Simulation summary

We ran HSE06 hybrid DFT on Zn_Au in AuMg2Rh (P4/mmm) (1 in every 8 substituted) and found that its DOS near EF (about ±0.4 eV) is 0.243 states/eV per atom.
We ran vdW-DF-cx on Y5PtS4 (I4/mmm) and found that its DOS near EF (about ±0.2 eV) is 0.510 states/eV per atom.
When Na_Hf in CHf2InTi (P2/m) (1 in every 12 substituted) is calculated with r2SCAN meta-GGA, the substitution energy E_sub is 1.7 eV.
We ran r2SCAN meta-GGA on the (010) facet of FeNb2O6 (iron(II) niobate) (C2/m) (7.5 Å thin film) and found that its ionization potential (IP) is 3.9 eV.
When a (110) film of TiW2Mn (about 9 Å thick, with Nb for the outermost Ti) is calculated with r2SCAN meta-GGA, the net magnetic moment μ is 0.3 μ_B/atom.
We ran r2SCAN meta-GGA on BaO3Sb (C2/m) (remark: doubtful) and found that its effective mass of electrons is 0.27 m0.
We ran rev-vdW-DF2 on BaGaPt (100) (P4/nmm) (6.9 Å thin film) and found that its DOS near EF (about ±0.2 eV) is 0.628 states/eV per atom.
When In3Mg3NiRh2 (10-10) (P-62m) (13.1 Å thin film) is calculated with GAM, the work function Φ is 4.0 eV.
We ran HSE06 hybrid DFT on P_Te (site 2 of 2) in Ca4SeTe3 (Cmmm) (16.7% P substitution) and found that its theoretical maximum gap around the Fermi energy is 2.095 eV and its theoretical energy gap between occupied and unoccupied states is 0.000 eV.
When Au4Ti (100) (I4/m) (6.5 Å thin film) is calculated with DFT-LDA (remark: doubtful: it includes the strain energy of another functional's geometry), the γ_surf is 2.1 J m-2.
When the (11-20) surface of C40 VSi2 (P6222) (5.3 Å film) is calculated with HISS (remark: doubtful: it includes the strain energy of another functional's geometry), the γ_surf is 2.4 J m-2.
We ran MACE-MPA-0 (machine-learned potential) on AsGa4N2P (010) (Cm) (8.8 Å thin film) and found that its γ_surf is 0.3 J m-2.